Calculated properties

compound; case; theory; remark; initial-state In 1s binding-energy shift (relative to its element's mean in the defect-free film) [eV]; initial-state In 1s binding-energy shift (relative to the same atom without the defect) [eV]
non-crystalline InGaZnO4; "In atom (with a share of the trapped electrons; neighbours O at 2.09, 2.19, 2.24, 2.42 and 2.45 Å; nearest metal Zn at 2.76 Å; 4.7 Å from the defect) at interstitial H (charge -1; as a hydroxyl; nearest metals Zn at 2.4 Å, Ga at 2.5 Å, Ga at 2.7 Å, Zn at 2.9 Å and Zn at 2.9 Å)"; r2SCAN meta-GGA; "not checked against measurements; a learned potential made the glass; it may ionize in a larger cell; metals trap two of the electrons, and in HSE06 such forms are almost never as stable as charge +1; without the cell's charged background, about 0.2 eV higher per unit of positive charge; with the core hole its sign may differ"; -0.15; -0.18